Ga4CoSc5 (P4/mmm), (1 1 0) face, 4.5 Å film by DFT (r2SCAN) → density of states N(E) averaged over approximately EF ± 0.2 eV 0.703 states/eV per atom, spin polarisation near the Fermi level -7.31 %, maximum site-projected spin moment 1.447 μ_B
Na4MgSi2Se6 (C2), neutral Cu interstitial, 26-atom cell by hybrid DFT (HSE06) → theoretical maximum bandgap in the neighbourhood of the Fermi energy 2.770 eV, theoretical gap between the highest occupied and lowest unoccupied levels 0.000 eV; vs observed: undoped Na4MgSi2Se6 (monoclinic, C2): band gap = 2.85 eV
CuRhTi (Cmcm) by PET-OMat-S (machine-learned potential) → bulk modulus 157 GPa
Sn2Zn2Sr (P21/m), (1 0 0) face, 14.0 Å film by r2SCAN+rVV10 → work function φ 3.75 eV
CdPb3S2Te2 (Pm), gallium at the cadmium position (Ga(Cd)), 1 in 4 by PET-OMAD-S (machine-learned potential) → ΔE_sub 0.39 eV
FeHfP (Pnma), (1 0 0) face, 9.3 Å film by MS-PBEl → density of states N(E) averaged over approximately EF ± 0.2 eV 0.562 states/eV per atom
Cu4Hf3Si2 (P-62m), (10-10) face, 16.2 Å film by DFT (r2SCAN) → density of states N(E) averaged over approximately EF ± 0.2 eV 0.457 states/eV per atom
InMoNb14 (P4/mmm), neutral niobium vacancy (V(Nb)) (site 1 of 5), 32-atom cell by HSEsol → density of states N(E) averaged over approximately EF ± 0.4 eV 0.907 states/eV per atom
Ge3C2 (Imm2), (1 1 0) face, 8.1 Å film by hybrid DFT (HSE06) → electron affinity (EA) 4.37 eV
neodymium phosphide (Fm-3m), lanthanum at the neodymium position (La(Nd)), 1 in 16 by DFT-PBEsol → cell parameter a 5.781 angstrom, ⟨d⟩ from the doped site to its 6 NNs 2.934 angstrom, change in average atomic volume 0.294 %
BiLa2Te (I41/amd), neutral lanthanum self-interstitial (La(i)), 32-atom cell, from the pure elements by rMS-RPBEl (remark: doubtful: it includes the strain energy of another functional's geometry) → formation enthalpy 3.68 eV
VZrTe4 (P2/m), 2D form, 2 layers by r2SCAN+rVV10 → total magnetic moment per atom 0.25 Bohr magnetons per atom
Al2GaInN4 (P3m1), neutral indium vacancy (V(In)) (site 2 of 2), 48-atom cell, from the pure elements by r2SCAN+rVV10 → formation enthalpy 5.67 eV
InCu6O8Cl (Fm-3m) by DFT (r2SCAN) → density of states N(E) averaged over approximately EF ± 0.4 eV 0.460 states/eV per atom
cubic perovskite strontium ferrate(IV) (Pm-3m), ruthenium at the iron position (Ru(Fe)), 1 in 7 by DFT (r2SCAN) → density of states N(E) averaged over approximately EF ± 0.4 eV 0.172 states/eV per atom, spin polarisation near the Fermi level 5.34 %, net spin magnetisation per cell 26.89 μ_B, maximum site-projected spin moment 3.345 μ_B
Au5Zn2Al2 (C2/m), (001) surface, 10.4 Å film by r2SCAN+SOC → density of states N(E) averaged over approximately EF ± 0.2 eV 0.244 states/eV per atom
AgScCs2F6 (Fm-3m), (1 1 0) face, 9.5 Å film by hybrid DFT (HSE06) → theoretical smallest direct gap 4.605 eV
NiCaSb2 (P4/nmm), (1 0 0) face, 10.8 Å film by HISS → theoretical E_gap 0.00 eV
Y3Sb2S (P-3m1), (10-10) surface, 10.8 Å film by DFT (r2SCAN) → work function φ 3.35 eV
Pd3NiSi4 (Pm), Ge substituting for Si (site 2 of 4), 1 in 16 by r2SCAN+SOC → density of states N(E) averaged over approximately EF ± 0.4 eV 0.281 states/eV per atom
SnAg2BeTe2S2 (C2) by DFT (r2SCAN) → average volume per atom 25.5 A^3/atom
Al4AgCuNi6 (I4/mmm) by PET-OMat-S (machine-learned potential) → bulk modulus 152 GPa
Au4AgBa2Sb3 (C222), platinum at the gold position (Pt(Au)) (site 3 of 3), 1 in 12 by DFT (r2SCAN) → ΔE_sub -0.54 eV
GaCo4Mn3 (I4/mmm) by DFT (r2SCAN) → average volume per atom 11.4 A^3/atom
AlCrF6 (R-3) by DD-r2SCANH → theoretical maximum bandgap in the neighbourhood of the Fermi energy 9.746 eV, theoretical gap between the highest occupied and lowest unoccupied levels 9.746 eV, maximum site-projected spin moment 2.618 μ_B
Sn2Pb3Se5S (C2/m) by hybrid DFT (HSE06) (remark: doubtful: it includes the strain energy of another functional's geometry) → heat of formation -0.43 eV per atom
CuPdBaSb2 (P4/nmm), (1 0 0) face, 4.7 Å film by DFT (r2SCAN) → work function φ 3.48 eV
AlInCu2S2Se2 (C2) by hybrid DFT (HSE06) → min. internuclear distance 2.282 angstrom
Ba2OFAt (C2/m), potassium at the barium position (K(Ba)) (5-fold site), 1 in 12 by r2SCAN+rVV10 → net spin magnetisation per cell 1 μ_B, maximum site-projected spin moment 0.492 μ_B
NiIr3Ca2Ge4 (C222), indium at the germanium position (In(Ge)) (site 1 of 3), 1 in 12 by hybrid DFT (HSE06) → ΔE_sub 0.71 eV
BaPtAl2 (Cmcm), (001) surface, 11.0 Å film by r2SCAN+SOC → work function φ 3.36 eV
stannite Cu2HgGeS4 (I-42m), Si substituting for Cu, 25% Si by hybrid DFT (HSE06) → theoretical maximum bandgap in the neighbourhood of the Fermi energy 1.276 eV, theoretical gap between the highest occupied and lowest unoccupied levels 0.000 eV; vs observed: undoped Cu2HgGeS4 (high-temperature orthorhombic, Pmn21): band gap = 1.6 eV